Computed values

Within r²SCAN, CoAgAl₂ intermetallic (#225) is found to have an a of 6.011 Å, a theoretical density of 6.751 g/cm^3, an average distance from each atom to its closest neighbor of 2.603 Å, a shortest Al nearest-neighbour distance of 2.603 Å and a d_max from Al to its first coordination shell of 2.603 Å.

NiPt₆In intermetallic (#123) was studied in PBEsol, where its calculated E_gap equals 0.00 eV.

the titanium tantalum nitride Ti₃Ta₂N₄ (#12) (at 4 gigapascals) was studied in r²SCAN, where its B0 equals 301 GPa.

Within r²SCAN, the lithium cadmium nitride Li₄CdN₂ (#12) (-2.4% biaxial strain parallel to (0001)) is found to have an average volume per atom of 10.5 Å3/atom.

the titanium tantalum silicide Ti₄TaSi₅ (#123) was studied in PBEsol+DMFT, where its largest screened d-shell local moment in the paramagnetic phase equals 0.115 Bohr magnetons, its largest instantaneous d-shell magnetic moment equals 1.611 Bohr magnetons and its QP mass enhancement equals 1.112.

Co₃Ag₂Cu₂ intermetallic (#107) was studied in EAM (force field) (remark: without LO-TO splitting), where its maximum zone-center phonon frequency (no LO-TO splitting) equals 268 1/cm.

Within r²SCAN, MgRuIrSn intermetallic (#216) is found to have a D(E) averaged from about 0.2 eV below to about 0.2 eV above EF of 0.312 states/eV per atom, a mean Fermi velocity ⟨vF⟩ of 8.103 10⁵ m/s, a polycrystalline shear modulus in the Voigt-Reuss-Hill approximation of 105.2 GPa, an isotropic Young's modulus in the Voigt–Reuss–Hill (VRH) scheme of 266.2 GPa, a C11 of 310.5 GPa and a C12 of 128.5 GPa.

Within PBEsol+DMFT, MoMnFeZn intermetallic (#216) (-3% biaxial strain parallel to (001)) is found to have a largest screened d-shell local moment in the paramagnetic phase of 0.899 Bohr magnetons, a largest instantaneous d-shell magnetic moment of 2.133 Bohr magnetons and a QP mass enhancement of 1.756.

C15 UAl₂ (+1.6% strain applied along the [001] axis) was studied in PBEsol (remark: without LO-TO splitting), where its maximum zone-center phonon frequency (no LO-TO splitting) equals 442 1/cm.

CrMoPt₂Ni₁₂ intermetallic (#65) was studied in PBEsol, where its d_max from Cr to its first coordination shell equals 2.563 Å.

Within MACE-MPA-0 (machine-learned potential), Sc₂FeGa₄Sn₂ intermetallic (#139) (+1.5% biaxial strain parallel to (001)) is found to have an average volume per atom of 19.7 Å3/atom.

the scandium bismuth selenide Sc₄Bi₃Se (#65) (at 1.5 gigapascals) was studied in PET-OMAD-S (machine-learned potential), where its average volume per atom equals 24.0 Å3/atom.

InAlB₂P₄ (#156) (-4.5% biaxial strain in (0001), no Poisson relaxation) was studied in HSE06, where its calculated E_gap equals 0.00 eV.

Within N12, the nickel niobium oxide NiNb₂O₆ (#113) (remark: doubtful) is found to have a direction-averaged hole mass mh (harmonic mean) of 4.218 m₀.

Within PET-OMat-S (machine-learned potential), Nb2Al (I4/mmm) is found to have a heat of formation of -0.19 eV/atom.

Rb2KAu3Bi2 (R-3m) was studied in r²SCAN50, where its calculated E_gap equals 3.25 eV.

Within r²SCAN, wurtzite-derived Mg₂SbN₃ is found to have a calculated E_gap of 1.96 eV.

Within r²SCAN, Ag₈Li intermetallic (#164) (-1.5% strain applied along the [0001] axis) is found to have a mean ε_trans of 0.401 %.

the lead tin sulfide PbSnS₂ (#38) (in the PbSnSe₂ lattice) was studied in optB86b-vdW (remark: doubtful), where its direction-averaged hole mass mh (harmonic mean) equals 0.345 m₀.

Within r²SCAN+SOC, TiNb2 (Cmcm) (-2% biaxial strain in the (100) plane) is found to have a D(E) averaged from about 0.2 eV below to about 0.2 eV above EF of 1.356 states/eV per atom.

CdZr3C2 (P63/mmc) was studied in HSE06 (remark: doubtful: it includes the strain energy of another functional's geometry), where its heat of formation equals -0.81 eV/atom.

Within SevenNet-l3i5 (machine-learned potential), RbBrF₂ (#166) (remark: doubtful: it relaxed to a cell whose proportions differ from the given one's by over 8%) is found to have a B0 of 14 GPa.

Within WC, nickeline (NiAs) (#194) (+2.25% biaxial strain parallel to (0001)) is found to have a D(E) averaged from about 0.2 eV below to about 0.2 eV above EF of 0.640 states/eV per atom and a mean Fermi velocity ⟨vF⟩ of 5.093 10⁵ m/s.

WCu₃ intermetallic (#225) (-3.6% biaxial strain parallel to (001)) was studied in WC (remark: doubtful: the average over energy may be far from the value at the Fermi level itself, and can even change the other way), where its D(E) averaged from about 0.2 eV below to about 0.2 eV above EF equals 0.585 states/eV per atom.